Calculated properties

Li2CaBr4 in C2/m, monoclinic was studied in HSE06, where its calculated band-gap energy equals 5.93 eV.
The (11-20) facet of Nb4AlC2P in P-6m2, hexagonal (4.8-Å-thick slab) was studied in PBEsol, where its calculated band-gap energy equals 0.00 eV.
The (11-20) facet of ordered Hf0.5Ti0.5VN2 in R3m, rhombohedral (6.0-Å-thick slab) was studied in PBEsol, where its calculated band-gap energy equals 0.00 eV.
The (11-20) facet of Ni3AuInBi in P3m1, trigonal (8.8-Å-thick slab) was studied in HSE06, where its calculated band-gap energy equals 0.00 eV.
Within optB86b-vdW, a two-dimensional structure of V2MnBr6 in C2/m, monoclinic (1 ML) (remark: not the ground state) is found to have a calculated band-gap energy of 0.26 eV.
The (11-20) facet of Rb2K2BeAs2 in R-3m, rhombohedral (5.7-Å-thick slab) was studied in HSE06, where its calculated band-gap energy equals 0.90 eV.
Within HSE06+D3(BJ), a two-dimensional structure of Hf2ZrSnS8 in C2/m, monoclinic (2-layer) is found to have a calculated band-gap energy of 1.79 eV.
Within GAM, the (110) surface of Sc4AsSe4 in I4/m (6.0 Å film) is found to have a calculated band-gap energy of 0.00 eV.
Within HSE06, a sheet of YCuMnTe3 in Cmcm (1 layer) (remark: doubtful) is found to have a calculated band-gap energy of 0.43 eV.
Ba2CaMgCd2P2As2 in Cm, monoclinic was studied in LDA, where its calculated band-gap energy equals 0.72 eV.
The (010) facet of ordered Cd0.8Hg0.2Se0.4Te0.6 in R3m, rhombohedral (6.7-Å-thick slab) was studied in HSEsol, where its calculated band-gap energy equals 1.98 eV.
The (10-11) facet of HfCo2P2 in P-3m1, trigonal (13.9-Å-thick slab) was studied in HSE06, where its calculated band-gap energy equals 0.00 eV.
MoMn2Si in C2/m, monoclinic was studied in HSE06, where its calculated band-gap energy equals 0.00 eV.
Within BEEF-vdW, Ti2TaGe2 in P4/mbm, tetragonal is found to have a calculated band-gap energy of 0.00 eV.
The (001) facet of Zr8CN2 in C2/m, monoclinic (9.7-Å-thick slab) was studied in PBEsol, where its calculated band-gap energy equals 0.00 eV.
The (11-20) facet of NaBeP in P63/mmc, hexagonal (3.7-Å-thick slab) was studied in HSE06, where its calculated band-gap energy equals 2.63 eV.